Simulation summary

When aqueous-phase [Ba(OH)2(H2O)6] (distorted square antiprismatic, singlet) is calculated with B3LYP-D4/C-PCM with no outer waters, the shortest barium–hydroxide bond length is 2.763 Å, the maximum Ba–OH bond distance is 2.779 Å, the min. Ba–water bond length is 2.791 Å and the longest Ba–OH2 bond length is 2.916 Å.